Calculated properties

Mg5AuIn4 (space group No. 123) / r2SCAN / permittivity at 633 nm (ε1) -29 / permittivity at 633 nm (ε2) 16